Calculated properties

amorphous indium gallium zinc oxide with an atomic ratio of In:Ga:Zn = 4:1:1, O atom (bonded to 2 In and 1 Zn; 3.69 Å from the defect) at interstitial H (charge -1; as a hydroxyl; nearest metals In at 2.5 Å, In at 2.7 Å, In at 2.8 Å, In at 3.2 Å and In at 3.3 Å) / HSE06 on r2SCAN geometries (remark: such values missed their lab check; a learned potential made the glass; metals trap two of the electrons, and in HSE06 such forms are almost never as stable as charge +1; includes a lasting rearrangement of the glass; the sign means little, as η is near 1) / ¹⁷O quadrupole coupling constant (C_Q): -5.14 MHz
amorphous oxide of Ga and Zn in the atomic ratio 1:1, O atom (bonded to 1 Ga and 3 Zn; 3.75 Å from the defect) at an O vacancy (charge 0; the missing O was bonded to 1 Ga and 3 Zn; nearest metals Zn at 1.4 Å, Zn at 1.8 Å, Zn at 2.1 Å, Ga at 2.2 Å and Ga at 3.5 Å) / LAK on r2SCAN geometries (remark: such values missed their lab check; a learned potential made the glass) / ¹⁷O quadrupole coupling constant (C_Q): -2.95 MHz